DFT (LDA) run on a parallel bilayer of MoSe2 in AbA BcB stacking, under a vertical pressure of 8 GPa, sites lettered from the bottom, anions in capitals (remark: not checked against measurements) finished: valence band edge referenced to the upper vacuum level = -4.810 eV, CBM energy referenced to the top-surface vacuum level = -4.262 eV
HSE06 on r²SCAN+rVV10 geometries run on a bilayer of α-In2Se3 (fourfold side down) on α-In2Se3 (fourfold side up) in AcBbA BcCaB stacking, under a vertical pressure of 2 GPa, sites lettered from the bottom, anions in capitals (remark: not checked against measurements; a layer's own planes slip at some shifts, so it may keep its form only by symmetry) finished: valence-band maximum (VBM) aligned to the vacuum above the slab (at a fraction 0.30 of the Γ→M line) = -6.995 eV, layer-projected weight of the valence band maximum (VBM) on layer 1 from the bottom = 37 %, layer-projected weight of the valence band maximum (VBM) on layer 2 from the bottom = 63 %, CBM energy at the Γ point referenced to the top-surface vacuum level = -5.707 eV, fraction of the CBM state localized on layer 1 from the bottom = 47 %, fraction of the CBM state localized on layer 2 from the bottom = 53 %
rev-vdW-DF2 with spin-orbit coupling run on a 5-layer stack of WSe2 in AbA CaC BcB AbA BaB stacking, sites lettered from the bottom, anions in capitals (remark: not checked against measurements) finished: VBM at K relative to the vacuum level above = -4.926 eV, layer-projected weight of the valence band maximum (VBM) on layer 1 from the bottom = 99 %, layer-projected weight of the valence band maximum (VBM) on layer 2 from the bottom = 1 %, layer-projected weight of the valence band maximum (VBM) on layer 3 from the bottom = 0.00 %, layer-projected weight of the valence band maximum (VBM) on layer 4 from the bottom = 0.00 %, layer-projected weight of the valence band maximum (VBM) on layer 5 from the bottom = 0.00 %
DFT (LDA) run on a bilayer of MoSSe (Se-Mo-S from the bottom) on WSe2 in AbA BcB stacking, sites lettered from the bottom, anions in capitals, strained to a common lattice (remark: not checked against measurements) finished: valence band edge referenced to the upper vacuum level = -6.019 eV, CBM energy referenced to the top-surface vacuum level = -4.763 eV
rev-vdW-DF2 run on bilayer of GaSe-type In2SSe (Se-In-In-S from the bottom) on InSe in AbbA BaaB stacking, sites lettered from the bottom, anions in capitals, strained to a common lattice (remark: not checked against measurements) finished: valence band edge referenced to the upper vacuum level = -6.142 eV, CBM energy referenced to the top-surface vacuum level = -5.120 eV
rev-vdW-DF2 with spin-orbit coupling run on 5-layer stack of BN in Ab Bc Cb Ac Cb stacking, sites lettered from the bottom, anions in capitals (remark: not checked against measurements) finished: VBM at K relative to the vacuum level above = -5.905 eV, layer-projected weight of the valence band maximum (VBM) on layer 1 from the bottom = 100 %, layer-projected weight of the valence band maximum (VBM) on layer 2 from the bottom = 0.00 %, layer-projected weight of the valence band maximum (VBM) on layer 3 from the bottom = 0.00 %, layer-projected weight of the valence band maximum (VBM) on layer 4 from the bottom = 0.00 %, layer-projected weight of the valence band maximum (VBM) on layer 5 from the bottom = 0.00 %
HSE06 on r²SCAN+rVV10 geometries run on an SnS-type monolayer of GeSe, at +4% strain along the armchair axis with the other axis held, relaxed from a polar start (remark: not checked against measurements) finished: valence band maximum relative to the vacuum above (at 0.76 of the way from Γ to X) = -5.412 eV, conduction band edge at a fraction 0.75 of the path from Γ to Y with respect to the vacuum level above the slab = -3.202 eV
optB86b-vdW run on monolayer MoS₂ capped with two WS₂ layers in an overall AbA BaB AcA registry (lowest layer first), sites lettered from the bottom, anions in capitals, strained to a common lattice (remark: not checked against measurements) finished: valence band edge referenced to the upper vacuum level = -5.469 eV, CBM energy referenced to the top-surface vacuum level = -4.400 eV
r²SCAN+rVV10 run on bilayer of α-In2Se3-type Ga2S3 (fourfold side down) in AbBcA BaAcB stacking, sites lettered from the bottom, anions in capitals (remark: not checked against measurements) finished: valence-band maximum (VBM) aligned to the vacuum above the slab (at a fraction 0.31 of the Γ→M line) = -7.160 eV, layer-projected weight of the valence band maximum (VBM) on layer 1 from the bottom = 0.00 %, layer-projected weight of the valence band maximum (VBM) on layer 2 from the bottom = 100 %, vacuum-aligned CBM at M (top-side vacuum reference) = -6.520 eV, fraction of the CBM state localized on layer 1 from the bottom = 98 %, fraction of the CBM state localized on layer 2 from the bottom = 2 %
r²SCAN+rVV10 run on a 5-layer stack of MoS2 in AbA BcB AbA BaB CbC stacking, sites lettered from the bottom, anions in capitals (remark: not checked against measurements) finished: Ev(Γ) vs. top-surface vacuum level = -5.447 eV, layer-projected weight of the valence band maximum (VBM) on layer 1 from the bottom = 9 %, layer-projected weight of the valence band maximum (VBM) on layer 2 from the bottom = 38 %, layer-projected weight of the valence band maximum (VBM) on layer 3 from the bottom = 35 %, layer-projected weight of the valence band maximum (VBM) on layer 4 from the bottom = 15 %, layer-projected weight of the valence band maximum (VBM) on layer 5 from the bottom = 2 %
rev-vdW-DF2 with spin-orbit coupling run on ZrSe₂/In₂S₃ heterobilayer with polar α-In₂Se₃-type In₂S₃, 1×1 on 1×1 cells, the polar layer strained to fit, the polar layer's dipole towards ZrSe2, which lies on its fourfold side (remark: not checked against measurements) finished: Ev(Γ) vs. top-surface vacuum level = -5.522 eV, layer-projected weight of the valence band maximum (VBM) on layer 1 from the bottom = 100 %, layer-projected weight of the valence band maximum (VBM) on layer 2 from the bottom = 0.00 %, vacuum-aligned CBM at M (top-side vacuum reference) = -5.356 eV, fraction of the CBM state localized on layer 1 from the bottom = 1 %, fraction of the CBM state localized on layer 2 from the bottom = 99 %
r²SCAN+rVV10 run on monolayer BN on a polar monolayer of α-In2Se3-type Al2Se3, √7×√7 on √3×√3 cells, rotated by 11°, the polar layer strained to fit, the polar layer's dipole towards BN, which lies on its fourfold side (remark: not checked against measurements) finished: valence band maximum relative to the vacuum above (at 0.37 of the way from Γ to K in the supercell's folded zone) = -5.008 eV, layer-projected weight of the valence band maximum (VBM) on layer 1 from the bottom = 100 %, layer-projected weight of the valence band maximum (VBM) on layer 2 from the bottom = 0.00 %, conduction band minimum relative to the vacuum above (at M in the supercell's folded zone) = -2.919 eV, fraction of the CBM state localized on layer 1 from the bottom = 99 %, fraction of the CBM state localized on layer 2 from the bottom = 1 %
HSE06 on r²SCAN+rVV10 geometries run on bilayer of WSSe (Se-W-S from the bottom) on MoSSe (Se-Mo-S from the bottom) in AbA CaC stacking, sites lettered from the bottom, anions in capitals, strained to a common lattice (remark: not checked against measurements) finished: Ev(Γ) vs. top-surface vacuum level = -6.123 eV, layer-projected weight of the valence band maximum (VBM) on layer 1 from the bottom = 15 %, layer-projected weight of the valence band maximum (VBM) on layer 2 from the bottom = 85 %, K-point conduction-band minimum (CBM) measured from the upper-surface vacuum level = -5.027 eV, fraction of the CBM state localized on layer 1 from the bottom = 100 %, fraction of the CBM state localized on layer 2 from the bottom = 0.00 %
DFT (LDA) run on a stack of α-In2Se3-type In2S3 (fourfold side up), α-In2Se3-type In2S3 (fourfold side down) and α-In2Se3-type In2S3 (fourfold side down) (bottom to top) in AcBbA BaAcB AbBcA stacking, sites lettered from the bottom, anions in capitals (remark: not checked against measurements; rough, as the gap is nearly or fully closed) finished: valence band edge referenced to the upper vacuum level = -7.172 eV, CBM energy referenced to the top-surface vacuum level = -7.212 eV
DFT-r2SCAN run on single-layer GeS with the SnS-type structure, at +2% strain along the zigzag axis with the other axis held, relaxed from a polar start (remark: not checked against measurements) finished: valence band edge referenced to the upper vacuum level = -5.362 eV, CBM energy referenced to the top-surface vacuum level = -3.241 eV
rev-vdW-DF2 with spin-orbit coupling run on anti-aligned PtSe₂-on-HfS₂ bilayer in the AbC BaC registry, sites lettered from the bottom, anions in capitals, strained to a common lattice (remark: not checked against measurements) finished: Ev(Γ) vs. top-surface vacuum level = -5.566 eV, layer-projected weight of the valence band maximum (VBM) on layer 1 from the bottom = 0.00 %, layer-projected weight of the valence band maximum (VBM) on layer 2 from the bottom = 100 %, vacuum-aligned CBM at M (top-side vacuum reference) = -5.407 eV, fraction of the CBM state localized on layer 1 from the bottom = 99 %, fraction of the CBM state localized on layer 2 from the bottom = 1 %
rev-vdW-DF2 run on an antiparallel bilayer of boron phosphide on MoS2 in AbA Ba stacking, sites lettered from the bottom, anions in capitals, strained to a common lattice (remark: not checked against measurements) finished: valence band edge referenced to the upper vacuum level = -5.292 eV, CBM energy referenced to the top-surface vacuum level = -4.369 eV
r²SCAN+rVV10 run on AbC AcB-stacked antiparallel bilayer SnSe₂, sites lettered from the bottom, anions in capitals (remark: not checked against measurements) finished: valence-band maximum (VBM) aligned to the vacuum above the slab (at a fraction 0.29 of the Γ→M line) = -6.284 eV, layer-projected weight of the valence band maximum (VBM) on layer 1 from the bottom = 59 %, layer-projected weight of the valence band maximum (VBM) on layer 2 from the bottom = 41 %, vacuum-aligned CBM at M (top-side vacuum reference) = -5.327 eV, fraction of the CBM state localized on layer 1 from the bottom = 37 %, fraction of the CBM state localized on layer 2 from the bottom = 63 %
optB86b-vdW run on bilayer H-MoTe₂ with 3R-type AbA BcB stacking, at -2% biaxial strain, sites lettered from the bottom, anions in capitals (remark: not checked against measurements) finished: valence band edge referenced to the upper vacuum level = -4.957 eV, CBM energy referenced to the top-surface vacuum level = -4.024 eV
rev-vdW-DF2 run on a 3-layer stack of WS2 in AbA CaC AbA stacking, sites lettered from the bottom, anions in capitals (remark: not checked against measurements) finished: valence band edge referenced to the upper vacuum level = -5.464 eV, CBM energy referenced to the top-surface vacuum level = -4.245 eV
HSE06 on r²SCAN+rVV10 geometries run on parallel heterobilayer of HfSe₂ on GaSe with AbbA CaB stacking, sites lettered from the bottom, anions in capitals, strained to a common lattice (remark: not checked against measurements) finished: Ev(Γ) vs. top-surface vacuum level = -6.098 eV, layer-projected weight of the valence band maximum (VBM) on layer 1 from the bottom = 0.00 %, layer-projected weight of the valence band maximum (VBM) on layer 2 from the bottom = 100 %, vacuum-aligned CBM at M (top-side vacuum reference) = -4.821 eV, fraction of the CBM state localized on layer 1 from the bottom = 0.00 %, fraction of the CBM state localized on layer 2 from the bottom = 100 %
r²SCAN+rVV10 run on WSi₂N₄/WSi₂N₄ bilayer at 0° twist in AbBcBbA BcCaCcB registry, sites lettered from the bottom, anions in capitals (remark: not checked against measurements) finished: Ev(Γ) vs. top-surface vacuum level = -5.074 eV, layer-projected weight of the valence band maximum (VBM) on layer 1 from the bottom = 92 %, layer-projected weight of the valence band maximum (VBM) on layer 2 from the bottom = 8 %, K-point conduction-band minimum (CBM) measured from the upper-surface vacuum level = -2.959 eV, fraction of the CBM state localized on layer 1 from the bottom = 0.00 %, fraction of the CBM state localized on layer 2 from the bottom = 100 %
optB86b-vdW run on SnSe₂/In₂S₃ heterobilayer with polar α-In₂Se₃-type In₂S₃, 1×1 on 1×1 cells, the polar layer strained to fit, the polar layer's dipole away from SnSe2, which lies on its sixfold side (remark: not checked against measurements) finished: valence band edge referenced to the upper vacuum level = -6.118 eV, CBM energy referenced to the top-surface vacuum level = -5.790 eV
optB86b-vdW run on an antiparallel bilayer of SnS2 in AbC AcB stacking, at +2% biaxial strain, sites lettered from the bottom, anions in capitals (remark: not checked against measurements) finished: valence band edge referenced to the upper vacuum level = -6.886 eV, CBM energy referenced to the top-surface vacuum level = -5.566 eV
DFT (LDA) run on an SnS-type monolayer of SnSe, at -1% biaxial strain, relaxed from a polar start (remark: not checked against measurements; it has no polar well) finished: valence band edge referenced to the upper vacuum level = -4.167 eV, CBM energy referenced to the top-surface vacuum level = -3.615 eV
r²SCAN+rVV10 run on SnS₂/Ga₂Se₃ heterobilayer with polar α-In₂Se₃-type Ga₂Se₃, 1×1 on 1×1 cells, the polar layer strained to fit, the polar layer's dipole away from SnS2, which lies on its sixfold side (remark: not checked against measurements) finished: valence-band maximum (VBM) aligned to the vacuum above the slab (at a fraction 0.24 of the Γ→M line) = -6.118 eV, layer-projected weight of the valence band maximum (VBM) on layer 1 from the bottom = 100 %, layer-projected weight of the valence band maximum (VBM) on layer 2 from the bottom = 0.00 %, vacuum-aligned CBM at M (top-side vacuum reference) = -5.166 eV, fraction of the CBM state localized on layer 1 from the bottom = 6 %, fraction of the CBM state localized on layer 2 from the bottom = 94 %
r²SCAN+rVV10 run on stack of MoSe2, MoSe2 and WSe2 (bottom to top) in AbA BcB CbC stacking, sites lettered from the bottom, anions in capitals, strained to a common lattice (remark: not checked against measurements) finished: Ev(Γ) vs. top-surface vacuum level = -5.223 eV, layer-projected weight of the valence band maximum (VBM) on layer 1 from the bottom = 12 %, layer-projected weight of the valence band maximum (VBM) on layer 2 from the bottom = 54 %, layer-projected weight of the valence band maximum (VBM) on layer 3 from the bottom = 34 %, conduction band edge at a fraction 0.56 of the path from Γ to K with respect to the vacuum level above the slab = -4.020 eV, fraction of the CBM state localized on layer 1 from the bottom = 44 %
HSE06 on r²SCAN+rVV10 geometries run on CuInP₂S₆-type monolayer CuInP₂S₆, at -2% biaxial strain, relaxed from a polar start, dipole pointing up (remark: not checked against measurements) finished: Ev(Γ) vs. top-surface vacuum level = -6.409 eV, CBM energy at the Γ point referenced to the top-surface vacuum level = -3.413 eV
DFT (LDA) run on single-layer SnTe with the SnS-type structure, at -2% biaxial strain, relaxed from a polar start (remark: not checked against measurements; it has no polar well) finished: valence band edge referenced to the upper vacuum level = -3.824 eV, CBM energy referenced to the top-surface vacuum level = -3.442 eV
rev-vdW-DF2 with spin-orbit coupling run on monolayer PtSe₂ on monolayer GaSe in antiparallel AbbA CbA stacking, sites lettered from the bottom, anions in capitals, strained to a common lattice (remark: not checked against measurements) finished: valence band maximum with respect to the top-side vacuum level, at 0.25 of the Γ→K distance = -5.528 eV, layer-projected weight of the valence band maximum (VBM) on layer 1 from the bottom = 32 %, layer-projected weight of the valence band maximum (VBM) on layer 2 from the bottom = 68 %, CB minimum w.r.t. the vacuum above the top surface (k at 0.48 of Γ→M) = -4.551 eV, fraction of the CBM state localized on layer 1 from the bottom = 8 %, fraction of the CBM state localized on layer 2 from the bottom = 92 %
DFT (LDA) run on an α-In2Se3-type monolayer of Ga2Se3, relaxed from a polar start, fourfold metal below and sixfold above (remark: not checked against measurements) finished: valence band edge referenced to the upper vacuum level = -6.167 eV, CBM energy referenced to the top-surface vacuum level = -5.169 eV
rev-vdW-DF2 run on AbbA-BccB-CaaC-stacked 3-layer GaSe, sites lettered from the bottom, anions in capitals (remark: not checked against measurements) finished: valence band edge referenced to the upper vacuum level = -5.535 eV, CBM energy referenced to the top-surface vacuum level = -4.388 eV